Computed values

Within PBEsol on r2SCAN geometries, the recoil ejection of Cl from the surface of (2×1)-reconstructed Si(100) surface with one H per dimer atom, of which 6.8 per nm² are then replaced with Cl (kick along the outward normal to the Cl atom, which has 1 Cl-Si bond to the surface and is outermost, 1.18 nm² cell at 0 K) (remark: the same calculation in r2SCAN missed its lab check on differences between elements' cohesive energies) is found to have a frozen-geometry removal energy E_rem of neutral Cl of 4.33 eV.